LiCa2ScO4 (C2); DFT-r2SCAN; density 3.39 g/cm³; cohesive energy 5.76 eV/atom